DFT results

[rev-vdW-DF2] lone molybdenum adatom on suspended monolayer 1H-TaS2 with a tantalum monovacancy, where it lands (remark: the same calculation in r2SCAN+rVV10 missed its lab check): magnitude of z relative to the sheet midplane = 0.00 Å
[r2SCAN on r2SCAN+rVV10 geometries] freestanding ZrO2 membrane with (111) faces and 2 cation layers, derived from the monoclinic P21/c polymorph, with 4 × (O replaced by 2 F) on each face per 49 Å² cell (remark: not checked against measurements): surface energy σ (mean of both faces, relative to the crystal and free HF and H2O at 0 K) = -0.92 J/m^2, E_rel w.r.t. bulk monoclinic P21/c, HF(g) and H2O(g) at 0 K = -709.6 meV per cation, total-energy change per oxygen atom of the bare film replaced by 2 F, with uptake of HF and release of H2O (exothermic if negative) = -1.722 eV, absolute difference in E_vac between the top and bottom surfaces = 0.00 eV
[HSE06] β-silicon nitride, vacant silicon site, charge -3, spin 1/2, about Cs symmetry, nucleus: N with 2 Si at 1.66 Å, 2.64 Å from the atom with the most spin: l = 1 component of the spin population in the atom's PAW sphere = 0.093 electrons
[ωB97M-V/SMD//B3LYP-D4] aqueous reaction between the HF2⁻ anion and SiH(SiH3)2-H (a cluster analogue of silicon) that breaks the Si–H bond, 2 further explicit waters, etchant at 1 mol/L, associative path (remark: this method missed its lab check): gas-phase ΔE_el part of the activation Gibbs energy at 25 °C = -24.5 kJ mol⁻¹, solvation contribution to the Gibbs free energy of activation (implicit solvent, 25 °C) = 54.4 kJ mol⁻¹, ΔZPE term of the free-energy barrier ΔG‡ at 25 °C = 0.3 kJ mol⁻¹, ΔH‡_thermal (25 °C, excl. ZPE) = 2.5 kJ mol⁻¹, entropy term (-TΔS) of the free energy barrier at 25 °C = 43.9 kJ mol⁻¹
[harmonic transition-state theory on RPBE//rev-vdW-DF2] reaction Ru(dmbd)(CO)3* → Ru(dmbd)(CO)2* + CO* on Ru(0001) precovered with 7.5 H per nm², 1.59 nm² cell, dmbd: 2,3-dimethylbutadiene (remark: may be too fast, as any rise to the separated fragments isn't counted): log10 of the probability of reaction per impinging gas molecule at 300 °C, provided the layer does not block it = -2.3
[optB88-vdW//rev-vdW-DF2] reaction Ti(N(CH3)2)4(g) + 2 SiH2I2(g) → TiSi2(s) + 4 CH3NCH2(g) + 2 H2(g) + 4 HI(g) (remark: this method missed its lab check, putting depositions too far uphill): E_elec(products) − E_elec(reactants) = 7.78 eV, reaction Gibbs energy at 200 °C with all gaseous species at partial pressures of 1 bar = 2.49 eV, reaction Gibbs energy at 300 °C with all gaseous species at partial pressures of 1 bar = 1.57 eV, reaction Gibbs energy at 400 °C with all gaseous species at partial pressures of 1 bar = 0.63 eV
[HSE06 on r2SCAN+rVV10 geometries] polar orthorhombic (Pca21) ZrO2 with B on 12.5% of the cation sites and compensating vacancies on 3.12% of the O sites, stress-free, one quasi-random Zr28B4O62 cell, uniform polarization reversal with oxygen crossing the cation planes, through Pbcm (remark: not checked against measurements; the polar phase is strongly distorted): ΔE_sw (switching barrier) = 237.3 meV per formula unit
[RPBE + Boltzmann transport] Zr4Al3 (space group P6/mmm, No. 191) (remark: the same calculation in r2SCAN missed its lab check): ρ_ph along the a axis at 295 K = 34.2 micro-ohm cm, c-axis phonon-limited resistivity at 295 K = 16.5 micro-ohm cm, direction-averaged phonon-limited resistivity at 295 K = 25.2 micro-ohm cm
[harmonic transition-state theory on r2SCAN+rVV10//rev-vdW-DF2] the reaction SiICH3* → SiCH3* + I* on Mo(110) (remark: the same calculation in rev-vdW-DF2 missed its lab check on barriers; no saddle, as the path falls straight to the products; a reactant or product has no intact minimum): log10 of the reverse rate constant in s⁻¹ at 300 °C, per site at unit coverages = -0.9
[transition-state theory on rev-vdW-DF2//r2SCAN+rVV10] H-covered Si0.5Ge0.5(100)-(2×1) in which both atoms of every dimer carry one H each, reaction SiH4 → SiH3* + H* (opening one of the surface's Si-Ge bonds), 1.22 nm² cell, gas at 10 Pa (remark: this method missed its lab check on sticking probabilities; one random arrangement of the alloy; with estimated vibrations): log10[k(250 °C)/s⁻¹] for the adsorbed precursor state reacting = -6.1
[scalar-relativistic MP2] an isolated pair of neutral Cr atoms, lowest electronic state found, head-on collision, by centre-of-mass energy (remark: not checked against measurements): r_min at 100 eV = 0.864 Å, r_min at 300 eV = 0.685 Å, r_min at 1000 eV = 0.507 Å, r_min at 3000 eV = 0.3417 Å
[scalar-relativistic PBE0] isolated neutral K–W diatomic system, lowest electronic state found, spin-unrestricted (remark: unlike r2SCAN's): excess of α over β electrons at an interatomic distance of 1 Å = 3
[a collision-limit estimate on ωB97M-V//PBE0-D3(BJ) with Lindemann falloff] gas-phase reaction MoO2I2 → MoO2I + I (remark: not checked against measurements): lg(k_upper / s⁻¹) at 300 °C, 100 Pa of N2 = -8.4
[optB88-vdW//rev-vdW-DF2] cyclo[CH(SiI)CHCHCHCH] adsorbed on Si-terminated PtSi(011) (axes b < a < c) (remark: the same calculation in rev-vdW-DF2 missed its lab check; some starts fell apart, so it may be short-lived): E_f (vs. HI(g), SiH4(g), CH4(g), H2(g)) = 3.13 eV
[r2SCAN+rVV10] amorphous SiO2 with 4.1×10¹⁴ OH/cm², reaction MoF6 → MoF5* + F* at a full inhibitor layer of bis(dimethylamino)dimethylsilane (bound by SiMe2(NMe2)2 + H* → SiC4H12N* + C2H7N; 2.1 per nm²), less one molecule per cell,, 1.45 nm² cell (remark: one patch of a glass that a learned potential made; the reference layer relaxed to a lower form; the slab has a lower form): reacting Mo-O distance at the transition state = 1.93 Å, reacting F-Si distance at the transition state = 1.66 Å, reacting Mo-F distance at the transition state = 2.30 Å, reacting O-Si distance at the transition state = 2.36 Å
[HSE06 on r2SCAN geometries] amorphous In-Ga-Zn-O (In:Ga:Zn = 1:4:1), O atom (neighbours Ga at 1.84 Å (which has 3 O), Ga at 1.85 Å (4 O), Zn at 1.98 Å (4 O); 3.17 Å from the defect) at an O vacancy (charge +1; the missing O was bonded to 2 Ga and 1 Zn; nearest metals Zn at 1.8 Å, Ga at 1.8 Å, Ga at 2.3 Å, Zn at 3.5 Å and In at 3.6 Å) (remark: not checked against measurements; a learned potential made the glass; this form is never the stable one in HSE06): ¹⁷O isotropic hyperfine coupling constant = -43.3 MHz, ¹⁷O HFC tensor principal value of least magnitude = -28.0 MHz, intermediate-magnitude principal component of the oxygen-17 hyperfine interaction = -28.5 MHz, principal value of A(¹⁷O) with the largest magnitude = -73.3 MHz
[ωB97M-V//ωB97X-D3(BJ)] gaseous GeCpMe3, name: (cyclopentadienyl)trimethylgermane (remark: not checked against measurements): IE_v = 8.04 eV, adiabatic ionisation energy = 7.62 eV
[r2SCAN] tetragonal (P42/nmc) ZrO2 with uncompensated vacancies on 4.69% of the O sites, stress-free, Zr32O61 cell (remark: the same calculation in r2SCAN+rVV10 missed its lab check): mean strain-clamped static permittivity, electronic plus ionic = 52.3, smallest principal value of ε_r^S (static) = 18.7, intermediate principal clamped static permittivity ε^S = 65.7, largest principal static dielectric constant at fixed strain = 72.5
[ωB97M-V//ωB97X-D3(BJ)] the gas-phase dissociation MoF4(NH2) → MoF3(NH2) + F (remark: not checked against measurements): ΔE_diss(0 K) = 4.54 eV
[ωB97M-V/SMD//B3LYP-D4] Si-Si bond oxidation by H2SO5 in water (silicon cluster model SiH(SiH3)2-SiH3), 3 further explicit waters, etchant at 1 mol/L, its parts already together, one-step oxidation (remark: this method missed its lab check): free energy of the pre-reaction complex with respect to the isolated reactants at 25 °C = 34.3 kJ mol⁻¹, ΔG_PC relative to isolated reactants (T = 25 °C) = -458.6 kJ mol⁻¹
[r2SCAN+rVV10//rev-vdW-DF2] an adlayer of (CH3)3CN on Si-terminated NbSi2(10-12), 1.53 nm² cell (remark: not checked against measurements): adsorbate formation energy, averaged over all adsorbates at 0.7/nm², with respect to CH4(g), NH3(g) and H2(g) = 1.87 eV, adsorbate formation energy, averaged over all adsorbates at 1.3/nm², with respect to CH4(g), NH3(g) and H2(g) = 1.90 eV, adsorbate formation energy, averaged over all adsorbates at 2.0/nm², with respect to CH4(g), NH3(g) and H2(g) = 1.91 eV, adsorbate formation energy, averaged over all adsorbates at 2.6/nm², with respect to CH4(g), NH3(g) and H2(g) = 2.02 eV, adsorbate formation energy, averaged over all adsorbates at 3.3/nm², with respect to CH4(g), NH3(g) and H2(g) = 2.23 eV, adsorbate formation energy, averaged over all adsorbates at 3.9/nm², with respect to CH4(g), NH3(g) and H2(g) = 2.46 eV
[ωB97M-V//ωB97X-D3(BJ)] gaseous ZnFCl, name: chlorofluorozinc: Cl 3p AO contribution to the ionized MO (vertical ionization) = 94 %, RMS radius of the orbital vacated by vertical ionization = 1.3 Å
[r2SCAN] Y,Ta-codoped polar orthorhombic ZrO2 (Pca2₁) with 12.5% Y and 12.5% Ta on the cation sites, stress-free, one quasi-random Zr24Y4Ta4O64 cell, uniform polarization reversal with oxygen crossing the cation planes, through Pbcm (remark: the same calculation in r2SCAN+rVV10 missed its lab check; real films switch at far lower fields): E_c,int from the path's maximum slope, forward direction = 14.9 MV/cm, intrinsic E_c from the steepest slope of the path (backward) = 15.4 MV/cm
[HSE06] rhombohedral LaAlO3 (space group R-3c), Mg on Al's site, in its lowest form at each charge (remark: rough, as the host's stress is far from linear; the supercell may bias an open shell's anisotropy; not checked against measurements): change in defect formation energy at -1.5% volumetric strain under hydrostatic deformation, charge state +1, Fermi level at the VBM = 163 meV, change in defect formation energy at +1.5% volumetric strain under hydrostatic deformation, charge state +1, Fermi level at the VBM = -165 meV, change in defect formation energy at +2% biaxial strain in the (001) plane for charge state +1, with the Fermi level at the VBM = -451 meV, E_form(ε = -1%) − E_form(ε = 0), uniaxial σ ∥ [100], q = +1, E_F = E_V, lowest-energy orientation = 143 meV, E_form(ε = +1%) − E_form(ε = 0), uniaxial σ ∥ [100], q = +1, E_F = E_V, lowest-energy orientation = -12 meV